First-principles data

CF₂Si (space group P3m1, no. 156) by the Bethe-Salpeter equation (on r2SCAN's bands) → BSE-calculated electron–hole binding energy of the lowest-lying spin-singlet exciton 0.883 eV, E(first bright exciton) − E(S_1) 0.000 meV, total oscillator strength of the lowest bright exciton 0.60 per nm³, polarization-maximized oscillator strength of the lowest bright excitonic transition 0.9 per nm³, singlet–triplet energy gap ΔE_ST 193.5 meV
Li6NCl3 (space group R-3) by the Bethe-Salpeter equation (on r2SCAN's bands) → BSE-calculated electron–hole binding energy of the lowest-lying spin-singlet exciton 0.703 eV, E(first bright exciton) − E(S_1) 0.000 meV, total oscillator strength of the lowest bright exciton 0.33 per nm³, singlet–triplet energy gap ΔE_ST 116.5 meV
CdBr2F8 (space group P4/mcc), gap: HSE06 by the Bethe-Salpeter equation (on r2SCAN's bands) → BSE-calculated electron–hole binding energy of the lowest-lying spin-singlet exciton 2.275 eV, splitting between the lowest singlet and the first non-dark singlet 1781 meV, singlet–triplet energy gap ΔE_ST 815.0 meV
AlF₄Ga (space group P4/mmm, no. 123) by the Bethe-Salpeter equation (on r2SCAN's bands) → BSE-calculated electron–hole binding energy of the lowest-lying spin-singlet exciton 1.148 eV, E(first bright exciton) − E(S_1) 0.000 meV, total oscillator strength of the lowest bright exciton 7.82 per nm³, polarization-maximized oscillator strength of the lowest bright excitonic transition 11.7 per nm³, singlet–triplet energy gap ΔE_ST 1095.2 meV
F₈InNa₂Rh (space group P1̄, no. 2) by the Bethe-Salpeter equation (on r2SCAN's bands) → BSE-calculated electron–hole binding energy of the lowest-lying spin-singlet exciton 4.105 eV, singlet–triplet energy gap ΔE_ST 640.2 meV
cesium hexachloropalladate(IV) (space group Fm3̄m, no. 225) by the Bethe-Salpeter equation (on r2SCAN's bands) → BSE-calculated electron–hole binding energy of the lowest-lying spin-singlet exciton 1.561 eV, E(first bright exciton) − E(S_1) 1057 meV, total oscillator strength of the lowest bright exciton 0.74 per nm³, singlet–triplet energy gap ΔE_ST 337.5 meV
Cl₂KTl (space group P4/nmm, no. 129) by the Bethe-Salpeter equation (on r2SCAN's bands) → BSE-calculated electron–hole binding energy of the lowest-lying spin-singlet exciton 0.642 eV, E(first bright exciton) − E(S_1) 12 meV, total oscillator strength of the lowest bright exciton 2.34 per nm³, polarization-maximized oscillator strength of the lowest bright excitonic transition 3.5 per nm³, singlet–triplet energy gap ΔE_ST 198.2 meV
cubic perovskite CsCaCl3 (space group Pm-3m), gap: G0W0 by the Bethe-Salpeter equation (on r2SCAN's bands) → BSE-calculated electron–hole binding energy of the lowest-lying spin-singlet exciton 1.348 eV, E(first bright exciton) − E(S_1) 92 meV, splitting between the lowest singlet and the first non-dark singlet 92 meV, total oscillator strength of the lowest bright exciton 9.62 per nm³, polarization-maximized oscillator strength of the lowest bright excitonic transition 9.6 per nm³